ferroelectric LiTaO3 (R3c), (11-20) surface, 10.3 Å film
functional: HSE06@PBE
calculated minimum direct band gap: 5.312 eV
experiment: bulk LiTaO3 (R3c): smallest direct gap 4.9 eV (298 K)

AgThPO, (100) film, about 8 Å thick (on the ordered crystal's own axes)
functional: r2SCAN+SOC
electron affinity (EA): 3.08 eV

Al₃CuPt (No. 156)
functional: GGA-PBE
elastic modulus C33: 286.3 GPa
elastic modulus C44: 69.24 GPa
ν (Hill average): 0.262
longitudinal wave velocity of the polycrystalline aggregate: 5.527 km s⁻¹
transverse wave speed c_T in a polycrystalline solid: 3.140 km s⁻¹
elastic Debye temperature θ_D: 414.3 K

Ni (No. 166), under +1.6% of biaxial strain in the (111) plane
functional: GGA-PBE
DOS near E_F (about ±0.4 eV): 1.548 states/eV per atom
near-E_F spin polarization: -72.27 %
largest local spin magnetic moment μ_spin: 0.711 μB
experiment: unstrained Ni (fcc, Fm-3m): ordered moment 0.6 μB (for Ni, 0 K, neutron diffraction)

Al₆Re (No. 63), substitutional Ga on the Al site (site 2 of 3), 1 in 24
functional: GGA-PBE
DOS near E_F (about ±0.4 eV): 0.251 states/eV per atom

ordered Ga₀.₅Al₀.₅Sb (No. 160), (112̄0) surface plane, 4.4 Å film
functional: MACE-MPA-0+D3(BJ) (machine-learned potential)
surface energy per unit area: 0.63 J/m^2

Hf2MoWO10 (Cm)
functional: r²SCAN
calculated bandgap energy: 0.80 eV

ordered W₀.₇₅Mo₀.₂₅Si₂ (No. 71)
functional: PET-MAD-S 1.6 (machine-learned potential)
remark: without LO-TO splitting
ω_max(Γ): 446 cm^-1

CoPtO₂ (No. 166), (112̄0) surface plane, 7.0 Å film
functional: GGA-PBEsol
average nearest-neighbour interatomic distance: 1.885 Å
film thickness (nucleus to nucleus): 5.597 Å
shortest interatomic distance: 1.824 Å

Zn₂MgO₃ (No. 156), (112̄0) surface plane, 4.9 Å film
functional: GGA-PBE
ionization energy: 5.66 eV

Na₂H₈AsPO₁₀ (No. 6)
functional: SevenNet-0+D3(BJ) (machine-learned potential)
VRH shear modulus G: 15.91 GPa
isotropic Young's modulus in the Voigt–Reuss–Hill (VRH) scheme: 41.58 GPa
maximum zone-centre phonon frequency ω_max of the modelled cell: 3385 cm^-1
ΔH_mix relative to NaH₄AsO₅ (P21/m) and NaH₄PO₅ (P21/m): 0.964 meV atom⁻¹
ν (Hill average): 0.307
longitudinal wave velocity of the polycrystalline aggregate: 4.848 km s⁻¹

MgO, (110) film, about 12 Å thick
functional: HSE06@PBE
calculated bandgap energy: 3.71 eV